* La2MnPt9 in P4/mmm, Mn_Pt (q = 0) (site 1 of 4), calculated in a cell of 24 atoms: DFT-PBEsol average nearest-neighbor outward relaxation at the defect site -0.031 Å, displacement d_max of the most displaced host atom 0.050 Å